Computed values

r2SCAN+rVV10 gives the reaction Si-O + HBr → Si-Br + H-O of one molecule with one Si-O bond in a-MgSiO3 (one 1.64 Å Si–O bond chosen for a low transition state, attacked Si bonded to 4 O, leaving O bonded to 1 Si and 2 Mg at 116° and 134° to the bond, in the product) (remark: a learned potential made the glass; other bonds change too) a leaving-group distance d(Si–O_lg) at the attacked Si of 2.91 Å, an internuclear distance r between the attacked silicon and the bromine of the attacking molecule of 2.29 Å, a distance between the attacking molecule's bromine and the transferring hydrogen of 2.28 Å and a distance between the leaving O and the transferred H of 0.97 Å.